DFT results

We ran PBE on orthorhombic GaAl2Sb2As (#44) (biaxial ε∥ = +1%, (001) plane) and found that its cell volume per atom is 28.1 Å3/atom.

When Mn2ZnS3 (Immm) (+4.5% uniaxial strain along [001]) is calculated with PBEsol (remark: not the ground state), the cell volume per atom is 15.9 Å3/atom.

When cubic In3GaP4 (#215) is calculated with PBEsol, the cell volume per atom is 24.0 Å3/atom.

We ran MACE-MPA-0 (machine-learned potential) on orthorhombic TiOHCl (#25) (biaxial ε∥ = -0.8%, (001) plane) and found that its cell volume per atom is 12.6 Å3/atom.